Compound & System & Functional & Shortest Ni-Si distance from the solute [Å] & Shortest Ni-W distance from the solute [Å] & Bader charge of the Ni solute [e] & Hirshfeld magnetic moment of the Ni solute [μB] & Voronoi volume of the Ni solute [Å³] \\
\hline
WSi$_{2}$ (C11b), (112)[1$\bar{1}$0] symmetric tilt GB, Ni on Si site & most stable site, one solute atom per 0.82 nm² & r2SCAN & 2.16 & 2.57 & -0.84 & 0.00 & 13.7 \\